Crystal; System; Theory; Voronoi spin population of the atom [electrons]; Atomic d spin population ρ_d (PAW sphere) [electrons]
baddeleyite-type hafnia; complex formed by a sulfur atom occupying an oxygen lattice site and an oxygen vacancy (S(O)–V(O)), charge +1, spin 1/2, on the O site with 3 Hf at a mean 2.08 Å and the O site with 3 Hf at a mean 2.08 Å, about C1 symmetry, nucleus: Hf with 7 O at 2.04 to 2.24 Å, 3.47 Å from the atom with the most spin; HSE06; 0.004; 0.003